Computed values

compound, space group, case, theory, remark, result, observed
ordered HgGeAs1.5P0.5, #5, -, r2SCAN+rVV10, -, net moment 0.00 μB/atom, -
(0001)-oriented intermetallic YbCuAl2 surface, #166, -, DFT (r2SCAN), -, adsorption energy of whole CH4 in r2SCAN -0.21 eV, -
(011)-oriented In3AsS2 surface, #71, -, RPBE, -, adsorption energy of OH by RPBE 0.08 eV, -
YSbSe3, #62, -, hybrid DFT (HSE06), -, theoretical band gap 1.70 eV, -
lanthanum scandium platinum germanide (LaScPt2Ge2), #164, (0001) surface, DFT (r2SCAN), -, surface energy 1.38 J/m2, -
potassium platinum arsenide (K2PtAs2), #63, -, r2SCANh, -, energy of formation -0.65 eV/atom, -
Ga4SnSb2Se, #82, carriers: holes, "HSE06 with spin-orbit coupling where it matters, at 300 K", -, density-of-states mass of the holes in HSE06 0.18 mₑ, -
La9Ni5O19, Imma, -, DFT (r2SCAN), -, largest atomic moment 1.49 μB; magnetisation 0.00 T; size of the spin polarisation at Fermi level 0.00 %; lead of parallel spins over the best other order -70 meV per magnetic atom, -
TmRhAl, Pnma, -, DFT (r2SCAN), -, bulk modulus 122 GPa, -
Sr2Cu3Ge5, Ibam, (101) surface, DFT (r2SCAN), -, surface energy 0.74 J/m2, -
magnesium iron germanide (MgFe47Ge16), #139, -, DFT (r2SCAN), -, largest atomic moment 2.75 μB; magnetisation 1.80 T; size of the spin polarisation at Fermi level 2 %; lead of parallel spins over the best other order 67 meV per magnetic atom, -
nickel palladium telluride (NiPdTe), #11, no spin, DFT (r2SCAN), -, energy of formation -0.17 eV/atom, -
samarium silver oxide (SmAgO2), #166, -, hybrid DFT (HSE06), 4f levels left out, theoretical least direct gap 4.25 eV; theoretical band gap with spin-orbit coupling 3.84 eV, -
iridium oxide (IrO2), #136, -, DFT (PBEsol), -, density 11.81 g/cm³; energy above competing phases -191 meV/atom; states at Fermi level 0.46 per eV per atom, density 11.7 g/cm³
strontium zirconium oxide (Sr2Zr7O16), #148, -, HSEsol, -, energy of formation -3.63 eV/atom, -
(111)-oriented Cu3Au-type Mn3Ge surface, -, -, RPBE, relaxed again into space group P4mm, adsorption energy of N by RPBE -1.00 eV, -